DFT results

Task: estimate the r2SCAN+D3(BJ) result for SbICl₆ (P4̄2₁m) (remark: doubtful).
Answer: mean electron effective mass 2.76 m_e

Task: estimate the PET-MAD-S 1.6 (machine-learned potential) result for CdZrN2 (I41/amd).
Answer: lowest optical phonon at the zone centre (negative if imaginary) -39.80 cm⁻¹

Q: What does HSE06 give for alpha-calcium difluoride (under biaxial strain of +3% in the (110) plane)?
A: The calculated band gap is 9.1 eV.
As measured, unstrained CaF2 (Fm-3m) has a band gap of 11.8 eV (indirect).

Task: estimate the r2SCAN result for Cs₂Ag₂ZrSe₄ (C2).
Answer: energy relative to the C222 order with 100% unlike pairs 122.9 meV/atom